DFT results

compound	space group	system	theory	density of states within about 0.4 eV of the Fermi energy [states/eV per atom]
C1 Hf1	#139	under +0.5% of biaxial strain in the (001) plane	PBEsol	0.150
orthorhombic PtSi	#62	Ge substitutional on Si (GeSi), 12.5% Ge	PBE	0.259